Simulation summary

* AsCa4Mg2Sb3 in Cm, monoclinic, on the lattice of Sr4Mg2Sb3As: DFT (PBEsol) (remark: doubtful) mean electronic dielectric constant ε_∞ 10.27, zero-frequency electronic refractive index (directional average) 3.204
* Ba2LaO6Ru in R-3, rhombohedral: HSE06 hybrid DFT (remark: not the ground state) calculated energy gap 2.24 eV
* Ca6SnPbNF in F-43m: SevenNet-0 (machine-learned potential) transverse wave speed c_T in a polycrystalline solid 2.009 km/s, Debye temperature (elastic) 231.6 K
* Cs2NaGaH6 in Fm-3m: DD-RSH-CAM calculated minimum direct band gap 3.660 eV
* CdMg2SeTe2 in I-4m2, tetragonal: r2SCAN meta-GGA lowest q = 0 optical phonon frequency ν_opt (minus sign if imaginary) 41.62 cm-1
* CuPt-ordered InAlP2 in R3m, at 6 GPa: r2SCAN meta-GGA relative volume change -6.414 %
* Ta4C3O in Pm-3m: r2SCAN meta-GGA DOS near E_F (about ±0.4 eV) 0.377 states/eV per atom
* Sc2Pd2AgAu in Amm2: r2SCAN+SOC volume 17.5 Å³/atom